According to r²SCAN-D4//rev-vdW-DF2, solid Fe(C5Me5)(C4H4N) (C4H4N has SMILES c1cc[n-]c1) (molecular crystal, SG P21/c, 4 f.u./primitive cell, disordered structure treated as ordered) (remark: the same calculation in rev-vdW-DF2 missed its lab check on differences between like compounds; melting and decomposition are ignored; this method overstates metal-organics' vapor pressures, on average over tenfold) has a log₁₀[p<sub>vap</sub>(25 °C)/Pa] of 1.2, a log₁₀[p<sub>vap</sub>(50 °C)/Pa] of 2.3, a log₁₀[p<sub>vap</sub>(100 °C)/Pa] of 4.2, a log₁₀[p<sub>vap</sub>(150 °C)/Pa] of 5.5 and a sublimation temperature T<sub>sub</sub> at a vapour pressure of 1 mmHg of 318 K.

According to r²SCAN+rVV10//rev-vdW-DF2, solid Cr(C6H5Cl)(CO)3 (C6H5Cl has SMILES Clc1ccccc1) (molecular solid, space group P212121, 4 formula units in the primitive cell) (remark: the same calculation in rev-vdW-DF2 missed its lab check on differences between like compounds; melting and decomposition are ignored) has a log₁₀[p<sub>vap</sub>(25 °C)/Pa] of -3.1, a log₁₀[p<sub>vap</sub>(50 °C)/Pa] of -1.7, a log₁₀[p<sub>vap</sub>(100 °C)/Pa] of 0.7, a log₁₀[p<sub>vap</sub>(150 °C)/Pa] of 2.5 and a sublimation temperature T<sub>sub</sub> at a vapour pressure of 1 mmHg of 412 K.

According to r²SCAN-D4//rev-vdW-DF2, solid In2(C8H18As)2(Et)4 (C8H18As has SMILES CC(C)(C)[As-]C(C)(C)C) (P2/c phase, molecular solid, 2 formula units in each primitive cell) (remark: the same calculation in rev-vdW-DF2 missed its lab check on differences between like compounds; melting and decomposition are ignored; this method overstates metal-organics' vapor pressures, on average over tenfold) has a log₁₀[p<sub>vap</sub>(25 °C)/Pa] of -4.9, a log₁₀[p<sub>vap</sub>(150 °C)/Pa] of 2.0, a log₁₀[p<sub>vap</sub>(200 °C)/Pa] of 3.7, a log₁₀[p<sub>vap</sub>(250 °C)/Pa] of 5.1 and a sublimation temperature T<sub>sub</sub> at a vapour pressure of 1 mmHg of 426 K.

At the PBE0-D4//rev-vdW-DF2 level, solid Ga(hfac)(Me)2 (molecular crystal, I41/a, Z = 8 per primitive cell, hypothetical packing taken from the In analogue, ordered model of a disordered structure) (remark: the same calculation in rev-vdW-DF2 missed its lab check on differences between like compounds; melting and decomposition are ignored; this method overstates metal-organics' vapor pressures, on average over tenfold) shows a log₁₀[p<sub>vap</sub>(-75 °C)/Pa] of 0.5, a log₁₀[p<sub>vap</sub>(-25 °C)/Pa] of 3.8, a log₁₀[p<sub>vap</sub>(25 °C)/Pa] of 5.9 and a sublimation temperature T<sub>sub</sub> at a vapour pressure of 1 mmHg of 220 K.

At the rev-vdW-DF2 level, solid Mn(C7H11)(CO)3 (C7H11 has SMILES C=C(C)[CH-]C(=C)C) (molecular crystal, space group P21/m, 2 formula units per primitive cell) (remark: this method missed its lab check on differences between like compounds; melting and decomposition are ignored; this method overstates metal-organics' vapor pressures, on average over tenfold; this functional's sublimation energies depend on the pseudopotentials) shows a log₁₀[p<sub>vap</sub>(0 °C)/Pa] of -0.7, a log₁₀[p<sub>vap</sub>(25 °C)/Pa] of 0.6, a log₁₀[p<sub>vap</sub>(50 °C)/Pa] of 1.8, a log₁₀[p<sub>vap</sub>(100 °C)/Pa] of 3.6 and a sublimation temperature T<sub>sub</sub> at a vapour pressure of 1 mmHg of 331 K.

At the PBE0-D4//rev-vdW-DF2 level, solid Fe(C8H10O4)(CO)3 (C8H10O4 has SMILES C=C(C(=C)C(=O)OC)C(=O)OC) (molecular crystal, space group P21/c, 4 formula units per primitive cell) (remark: the same calculation in rev-vdW-DF2 missed its lab check on differences between like compounds; melting and decomposition are ignored; this method overstates metal-organics' vapor pressures, on average over tenfold) shows a log₁₀[p<sub>vap</sub>(25 °C)/Pa] of 0.7, a log₁₀[p<sub>vap</sub>(50 °C)/Pa] of 2.0, a log₁₀[p<sub>vap</sub>(100 °C)/Pa] of 4.0, a log₁₀[p<sub>vap</sub>(150 °C)/Pa] of 5.6 and a sublimation temperature T<sub>sub</sub> at a vapour pressure of 1 mmHg of 326 K.

At the rev-vdW-DF2 level, solid In(C8H18PS2)3 (C8H18PS2 has SMILES CC(C)CP(=S)([S-])CC(C)C) (R-3 phase, molecular solid, 2 formula units in each primitive cell) (remark: this method missed its lab check on differences between like compounds; melting and decomposition are ignored; this method overstates metal-organics' vapor pressures, on average over tenfold; this functional's sublimation energies depend on the pseudopotentials) shows a log₁₀[p<sub>vap</sub>(25 °C)/Pa] of -16.2, a log₁₀[p<sub>vap</sub>(275 °C)/Pa] of 0.2, a log₁₀[p<sub>vap</sub>(325 °C)/Pa] of 1.8, a log₁₀[p<sub>vap</sub>(375 °C)/Pa] of 3.1 and a sublimation temperature T<sub>sub</sub> at a vapour pressure of 1 mmHg of 610 K.